With a mean-field microkinetic model on rev-vdW-DF2 (worse than guessing on published processes), we obtain for plasma-free ALD of Mo metal on Mo(110) by successive pulses of MoOCl3, HI and H2 (doses: 10 Pa for 2 s then 100 Pa for 10 s then 100 Pa for 10 s, with 5 s purges) (remark: this model missed its lab check; saturation is unsure, as dense layers rebuild the surface; no growth of Mo; that may be false, as this functional puts deposition too far uphill) a net Mo growth per cycle (100 °C) of 0.00 atoms/nm² and a net Mo growth per cycle (200 °C) of 0.14 atoms/nm².